DFT results

Within HSE06 on r2SCAN geometries, an O atom (bonded to 1 In and 2 Ga; 2.52 Å from the defect) at an O vacancy holding one H (charge +1; as H on metal; the missing O was bonded to 2 In and 2 Zn; nearest metals Zn at 1.8 Å, Zn at 1.8 Å, In at 2.6 Å, In at 2.7 Å and Ga at 2.8 Å) in amorphous InGaZnO4 (cooled at 270 K/ps) (remark: such values missed their lab check; a learned potential made the glass) is found to have a ¹⁷O quadrupolar coupling constant C_Q of 4.95 MHz.